{"compound": "Cd3 S1 Te3 Zn1", "space_group": "Cm, #8", "method": "GGA-PBEsol", "direction-averaged hole mass mh (harmonic mean) [m_0]": 0.166, "shear modulus (VRH average) [GPa]": 16.98, "polycrystalline Young's modulus (Hill) [GPa]": 45.55, "maximum zone-centre vibrational frequency of the computational cell [1/cm]": 278.1, "enthalpy of mixing ΔH_mix from the I-42m end members Zn₄STe₃ and Cd₄STe₃ [meV atom⁻¹]": 3.193, "Poisson's ratio (Voigt–Reuss–Hill average)": 0.341}
{"compound": "B1 Ga1 Li2 S4", "space_group": "I-4, #82", "method": "PBEsol+D3(BJ)", "direction-averaged hole mass mh (harmonic mean) [m_0]": 0.548}
{"compound": "Ge1 Hg1 Rb2 Se4", "space_group": "I-4, #82", "method": "DFT-LDA", "direction-averaged hole mass mh (harmonic mean) [m_0]": 0.526}
{"compound": "ScIn2AlN4", "space_group": "I-4", "method": "GGA-PBEsol", "direction-averaged hole mass mh (harmonic mean) [m_0]": 3.524, "shear modulus (VRH average) [GPa]": 58.50, "polycrystalline Young's modulus (Hill) [GPa]": 155.7, "c11 [GPa]": 195.0, "c12 [GPa]": 130.5}
{"compound": "Ge1 S2 Se6 Sn3", "space_group": "P3m1, #156", "method": "r²SCAN+D3(BJ)", "direction-averaged hole mass mh (harmonic mean) [m_0]": 0.567}
{"compound": "Ge3 In2 K2 O12 Si1", "space_group": "P1, #1", "method": "HSE", "remark": "doubtful", "direction-averaged hole mass mh (harmonic mean) [m_0]": 3.930}
{"compound": "Ba2LuO3Cl", "space_group": "P4/nmm", "method": "OFR2", "direction-averaged hole mass mh (harmonic mean) [m_0]": 1.490}
{"compound": "Cs1 Li2 N1", "space_group": "P1, #1", "method": "r²SCAN", "direction-averaged hole mass mh (harmonic mean) [m_0]": 1.492}
{"compound": "Ag2 B1 Ga1 Se4", "space_group": "I-4, #82", "method": "GGA-PBEsol", "remark": "doubtful", "direction-averaged hole mass mh (harmonic mean) [m_0]": 0.631}
{"compound": "Lu5 O12 Tl1 W1", "space_group": "P1, #1", "method": "r²SCAN+D3(BJ)", "remark": "doubtful", "direction-averaged hole mass mh (harmonic mean) [m_0]": 1.688}
{"compound": "Cs1 Mg1 Sb1", "space_group": "P4/nmm, #129", "method": "DFT-LDA", "direction-averaged hole mass mh (harmonic mean) [m_0]": 0.471}
{"compound": "Sr2MoWO8", "space_group": "I-4", "method": "WC", "direction-averaged hole mass mh (harmonic mean) [m_0]": 2.474}